DFT results

At the r²SCAN level, the Σ79 (11 1 6)[11-2] symmetric tilt grain boundary in bcc W (remark: not checked against measurements) shows a work of separation to the crystal's plain, relaxed faces of 4.91 J/m² and a work of cleaving the perfect crystal on the boundary's planes of 7.94 J/m².